Calculated properties

1. silver cobalt fluoride (Ag3CoF6) [Immm, no. 71]: r²SCAN+U electrons per atom (filled shells, Ag 4d) 9.9, band centre from the valence band top (filled shells, Ag 4d) -1.50 eV, electrons per atom (filled shells, Co 3d) 7.0, band centre from the valence band top (filled shells, Co 3d) -2.71 eV, electrons per atom (filled shells, F 2p) 5.7, band centre from the valence band top (filled shells, F 2p) -4.29 eV